formula & space group & system & method & remark & result \\
\hline
gas-phase reaction Ti(OMe)3(OtBu) → Ti(OMe)2(OtBu) + OMe & - & - & ωB97M-V//PBE0-D3(BJ) & not checked against measurements; unsure, as CCSD(T) disagrees & DH_298 (bond dissociation enthalpy) 373.3 kJ/mol; reaction Gibbs free energy at 298 K and 1 bar 319 kJ/mol; reaction Gibbs free energy at 500 K and 1 bar 279 kJ/mol; reaction Gibbs free energy at 700 K and 1 bar 240 kJ/mol \\
the gas-phase dissociative ionization e⁻ + CHBr2 → CBr2⁺ + H + 2 e⁻ & - & - & ωB97M-V//ωB97X-D3(BJ) & not checked against measurements & thermochemical threshold E$_{th}$(0 K) 12.53 eV \\
amorphous In-Ga-Zn oxide (In:Ga:Zn = 1:2:1) & - & O atom (neighbours Ga at 1.82 Å (which has 4 O), In at 2.06 Å (4 O), In at 2.24 Å (5 O); 3.21 Å from the defect) at an O vacancy (charge +2; the missing O was bonded to 2 Ga and 1 Zn; nearest metals Zn at 2.1 Å, Ga at 2.7 Å, Ga at 2.9 Å, Ga at 3.3 Å and Ga at 3.3 Å), 1 eV broadening, energy scale calibrated to ZnO's measured peak & r2SCAN with a full core hole & such values missed their lab check; a learned potential made the glass; includes a lasting rearrangement of the glass & oxygen K-edge photoabsorption onset (defined by σ reaching 0.25 Mb) 531.59 eV; centre of gravity of the oxygen K-edge X-ray absorption spectrum over 528–548 eV 538.51 eV; O K-edge XAS peak position (1st of 4 peaks) 532.8 eV; photon energy of O K-edge absorption peak 2 of 4 535.5 eV; O K-edge absorption peak energy (3rd of 4 peaks) 537.2 eV; O K-edge NEXAFS peak position (4th of 4) 546.1 eV \\
Al(CH$_3$O)(CH$_3$)$_2$ surface species on an Al$_3$Ta(110) slab with aluminum termination & - & - & detailed balance with unit sticking on rev-vdW-DF2 & this method missed its lab check on binding energies & base-10 logarithm of the desorption rate constant in s⁻¹ at 200 °C -1.7; base-10 logarithm of the desorption rate constant in s⁻¹ at 300 °C 1.9; base-10 logarithm of the desorption rate constant in s⁻¹ at 400 °C 4.3 \\
zinc-blende SiGe & - & V$_{\mathrm{Ge}}$-V$_{\mathrm{Si}}$ complex, an ordered alloy, charge -1, spin 1/2, about C1 symmetry, nucleus: Si with 3 Ge at 2.47 to 2.61 Å and 2 Si at 2.78 to 2.82 Å, 4.41 Å from the atom with the most spin & PBEsol on HSE06 geometries & the ground state is unsure; sensitive to the k-mesh; rough, as it's sensitive to the k-mesh; the isotropic part lacks core polarization & isotropic HFCC of ²⁹Si -182 MHz; anisotropic ²⁹Si hyperfine constant b (A∥ = a + 2b) 1.08 MHz \\
Ti(CH3CH(CH2)CH3)I3* dissociation to TiI3* and CH3CH(CH2)CH3* on Al-terminated Al3Ti(110) & - & - & optB88-vdW//rev-vdW-DF2 & this method puts whole depositions too far uphill & ΔE$_{rxn}$ (species adsorbed separately) -0.06 eV \\
Si(110):H with one Si–H bond per top-layer atom & - & B2H6 adsorbed, A = 1.25 nm² per cell & optB88-vdW//r2SCAN+rVV10 & not checked against measurements & adsorption energy of the intact molecule, negative when bound -0.26 eV \\
surface reaction Ni(CH$_2$CHCH$_2$)$_2$(ads) + H(ads) → Ni(CH$_2$CHCH$_2$)(ads) + CH$_3$CHCH$_2$(ads) on Ni(111) & - & - & harmonic transition-state theory on rev-vdW-DF2 & this method missed its lab check on barriers; the saddle is only one stage's, and another may be higher; DFT didn't follow the whole path & base-10 logarithm of the per-site forward rate constant in s⁻¹ at 200 °C and unit coverages 1.6; base-10 logarithm of the per-site forward rate constant in s⁻¹ at 300 °C and unit coverages 3.6; base-10 logarithm of the per-site forward rate constant in s⁻¹ at 400 °C and unit coverages 5.1; log10 k$_b$ (s⁻¹ per site, unit coverages) at 300 °C 4.2 \\
C & Fd-3m, no. 227 & under (110)[001] shear, all other stress components relaxed & r2SCAN & - & normal strain ε$_n$ across the shear plane at γ = 1.4% 0.0 %; normal strain ε$_n$ across the shear plane at γ = 3.5% 0.1 %; normal strain ε$_n$ across the shear plane at γ = 7% 0.3 %; normal strain ε$_n$ across the shear plane at γ = 10.5% 0.8 %; normal strain ε$_n$ across the shear plane at γ = 14% 1.4 %; normal strain ε$_n$ across the shear plane at γ = 17.5% 2.5 % \\
Mo(N(CH3)2)2 adsorbed on Mo/N-terminated β-Mo2N(001) & - & - & RPBE//rev-vdW-DF2 & the same calculation in rev-vdW-DF2 missed its lab check & formation energy relative to Mo(s), CH$_4$(g), NH$_3$(g) and H$_2$(g) 4.81 eV \\
IrH(PF$_3$)$_4$(a) + H(a) → Ir(PF$_3$)$_4$(a) + H$_2$(a) step at the silicon-terminated (011) plane of IrSi (indexed with b < a < c) & - & - & harmonic transition-state theory on rev-vdW-DF2 & this method missed its lab check on barriers & base-10 logarithm of the per-site forward rate constant in s⁻¹ at 200 °C and unit coverages 3.0; base-10 logarithm of the per-site forward rate constant in s⁻¹ at 300 °C and unit coverages 4.8; base-10 logarithm of the per-site forward rate constant in s⁻¹ at 400 °C and unit coverages 6.0; log10 k$_b$ (s⁻¹ per site, unit coverages) at 300 °C 3.5 \\
Ge(111):F (1 F per top Ge) & - & etch step (*Ge)3GeF + HF(g) → (*Ge)2GeF2 + *GeH (HF breaking the Ge-Ge back bond), simulation cell of 1.25 nm² & transition-state theory on rev-vdW-DF2//r2SCAN+rVV10 & r2SCAN+rVV10 missed its lab check on barriers; a structure isn't fully relaxed & base-10 logarithm of the reaction rate in s⁻¹ per unoccupied site, starting from the gaseous reactant at 1 Torr and 25 °C -21.9; base-10 logarithm of the reaction rate in s⁻¹ per unoccupied site, starting from the gaseous reactant at 1 Torr and 250 °C -11.4; base-10 logarithm of the reaction rate in s⁻¹ per unoccupied site, starting from the gaseous reactant at 1 Torr and 600 °C -5.7 \\